Computed values

Crystal, Symmetry, System, Method, Nearest-neighbor distance of Pd in the bulk [Å], "net charge on the palladium atom from Löwdin population analysis, in the bulk [e]"
Mo (molybdenum), Im-3m, "Pd replacing Mo at a ⟨100⟩ dislocation of edge character, b = ⟨100⟩, ξ ∥ ⟨011⟩, (011) glide plane, defect repeated periodically every 8.9 Å along the line", DFT-PBEsol, 2.76, 0.27